DFT results

TaNb<sub>3</sub>Co<sub>2</sub>Si<sub>4</sub> (space group Cm) | DFT (r2SCAN) | mean Co-site bond distance (CN = 4): 2.228 Å
Ca<sub>2</sub>Co<sub>2</sub>N<sub>3</sub> (space group C2/m) | DFT (PBEsol) | mean Co-site bond distance (CN = 4): 1.889 Å
BaSr2Co3O6 (space group C2) | hybrid DFT (HSE06) | mean Co-site bond distance (CN = 4): 1.974 Å
Co<sub>2</sub>Hf<sub>3</sub>Si<sub>4</sub> (space group C2/m) | DFT (r2SCAN) | mean Co-site bond distance (CN = 4): 2.256 Å